Q: What does r2SCAN give for ZrRhAu$_2$ (space group P4/nmm)?
A: The formation energy per atom is -0.6 eV/atom.

Task: estimate the r2SCAN+U result for CeB$_2$O$_4$Br (space group P$\bar{1}$).
Answer: magnetization M 0.1 μB/atom